Simulation summary

LuNbO4(110)/MgTe2O5(010) interface | r2SCAN+rVV10 | separation work: 1.57 J/m^2 | minimum interfacial distance: 2.07 Å | interface dipole potential: -0.984 eV
Fm-3m CaSe(100) on P4/nmm LaOBr(001) | r2SCAN+rVV10 | separation work: 0.528 J/m^2 | minimum interfacial distance: 2.94 Å | interface dipole potential: -0.353 eV